formula & symmetry & case & functional & remark & result \\
\hline
Ge(100)-(2×1), with one H on each dimer atom & - & reaction Ge-H* + SiH2Cl2 → Ge-Cl* + SiH3Cl, 1.28 nm² cell, gas at 10 Pa & transition-state theory on HSE06-D3(BJ)//r2SCAN+rVV10 & r2SCAN+rVV10 missed its lab check on sticking probabilities & Arrhenius activation energy of the reaction from the adsorbed state (250 °C) 1.33 eV; log10 of the rate constant of the reaction from the adsorbed state in s⁻¹ (250 °C) -0.6; log10 of the reverse rate constant in s⁻¹ (250 °C) 0.8; log10 of the reaction probability per collision (250 °C) -13.0 \\
a-InGaZnO (In:Ga:Zn = 2:2:1) & - & O atom (of a hydroxyl; neighbours Ga at 1.83 Å (which has 4 O), In at 2.16 Å (6 O); H at 1.004 Å; 1.0 Å from the defect) at interstitial H (charge +1; as a hydroxyl; nearest metals Ga at 2.3 Å, Ga at 2.5 Å, Ga at 2.6 Å, In at 2.7 Å and In at 3.5 Å) & LAK ΔSCF on r2SCAN geometries & a learned potential made the glass; includes a lasting rearrangement of the glass; without the cell's charged background, about 0.2 eV higher per unit of positive charge & core-level O 1s binding-energy shift (relative to its element's mean in the defect-free film) 1.53 eV \\
HfZrO4 & Pc & Cu on Hf's site, polar orthorhombic phase, Hf and Zr in alternate (001) planes, charge -1, spin 1, about C1 symmetry, nucleus: O with 2 Zr at 2.07 to 2.17 Å and 1 Hf at 2.15 Å, 2.44 Å from the atom with the most spin & HSE & - & principal ¹⁷O hyperfine value (smallest in size) -2.06 MHz; principal ¹⁷O hyperfine value (middle in size) -2.69 MHz; principal ¹⁷O hyperfine value (largest in size) -13.5 MHz; core-polarization part of the isotropic ¹⁷O hyperfine coupling 3.01 MHz \\
SiO$_{2}$ (amorphous, Si-CH$_{3}$ coverage 4.1 nm⁻²) & - & etch step (*O)2Si(CH3)2 + HCl(g) → (*O)SiCl(CH3)2 + *OH (HCl breaking the Si-O back bond), at the silicon atom that originally has 1.64 and 1.65 Å Si-O bonds and 1.84 and 1.85 Å Si-C bonds, losing the 1.65 Å bond, 1.45 nm² per cell & transition-state theory on HSE06-D3(BJ)//r2SCAN+rVV10 with a CCSD(T) cluster correction & r2SCAN+rVV10 missed its lab check on barriers; may include the release of crowding strain; one patch of a glass that a learned potential made; one site of one small amorphous model & log10 of the rate of crossing the barrier in s⁻¹ (from the gas at 1 Torr, per free site, 25 °C) -20.7; log10 of the rate of crossing the barrier in s⁻¹ (from the gas at 1 Torr, per free site, 250 °C) -10.8; log10 of the rate of crossing the barrier in s⁻¹ (from the gas at 1 Torr, per free site, 600 °C) -5.4; log10 of the rate constant of crossing the barrier in s⁻¹ (from the adsorbed state, 25 °C) -15.8; log10 of the rate constant of crossing the barrier in s⁻¹ (from the adsorbed state, 250 °C) -4.1; log10 of the rate constant of crossing the barrier in s⁻¹ (from the adsorbed state, 600 °C) 2.1 \\